{"formula": "free-standing (111) slab of polar orthorhombic (Pca21) ZrO2 with 5 cation layers", "case": "polar c axis, -1.5% in-plane biaxial strain, unpassivated", "xc": "r²SCAN+rVV10", "remark": "not checked against measurements; it may have no barrier to the lower form; only metastable", "vacuum level at the polarization's positive face minus that at its negative face [eV]": -1.97}
{"formula": "free-standing (111) slab of polar orthorhombic (Pca21) Hf0.5Zr0.5O2 with 5 cation layers", "case": "P ∥ c, alt. Hf/Zr planes, O swapped for NH on both sides, 2 per side per 45 Å²", "xc": "PBEsol on r²SCAN+rVV10 geometries", "remark": "not checked against measurements; sensitive to the arrangement of H", "vacuum level at the polarization's positive face minus that at its negative face [eV]": -1.22}
{"formula": "a free-standing (001) film of 6 cation layers cut from polar orthorhombic (Pca21) HfO2", "case": "polar axis c, with 1 HF taken up on each face per 26 Å² cell, faces named by its polarization as cut", "xc": "r²SCAN+rVV10", "remark": "not checked against measurements; the film left that phase as it relaxed, and what it became depends on the search; sensitive to the arrangement of H", "vacuum level at the polarization's positive face minus that at its negative face [eV]": -0.25}